DFT results

| Compound | Space group | Theory | Index of refraction computed with r²SCAN | Birefringence calculated with r²SCAN | lab value |
|---|---|---|---|---|---|
| hawleyite (cadmium(II) sulfide) | - | r²SCAN, on the structure from HSE06, of the electrons alone, at long wavelengths | 2.345 | 0.000 | refractive index = 2.5 (hawleyite, at 589 nm); CdS (P63mc): size of the birefringence = 0.023 (cadmium yellow pigment) |
| Zn2HgS3 | #43 | r²SCAN, on the structure from r²SCANh, of the electrons alone, at long wavelengths | 2.525 | 0.025 | - |
| SnTi2O6 | #162 | r²SCAN, on the structure from B3LYP, of the electrons alone, at long wavelengths | 2.386 | 0.272 | - |
| Dy2TeS2 | #62 | r²SCAN, on the structure from HSE06, of the electrons alone, at long wavelengths | 2.975 | 0.206 | - |
| rhombohedral barium titanium oxide | - | r²SCAN, on the structure from r²SCAN, of the electrons alone, at long wavelengths | 2.290 | 0.109 | BaTiO3 (P4mm): size of the birefringence = 0.07 (single crystal); BaTiO3 (cubic): refractive index = 2.42 (at 633 nm, above Curie temperature) |
| Ga4HgSb4Te | #160 | r²SCAN, on the structure from HSEsol, of the electrons alone, at long wavelengths | 3.896 | 0.017 | - |
| Ag2ZnSnS4 | I-42m | r²SCAN, on the structure from HSEsol, of the electrons alone, at long wavelengths | 2.606 | 0.068 | - |
| Tl3TaSe4 | I-43m | r²SCAN, on the structure from HSEsol, of the electrons alone, at long wavelengths | 2.703 | 0.000 | - |
| ScSbTe3 | #160 | r²SCAN, on the structure from r²SCAN+rVV10, of the electrons alone, at long wavelengths | 4.239 | 0.768 | - |